Pt5S2Se2 (space group No. 7) by r²SCAN => V/N 17.8 Å^3/atom
Hg2Mg3STe4 (space group No. 8) by r²SCAN => V/N 32.2 Å^3/atom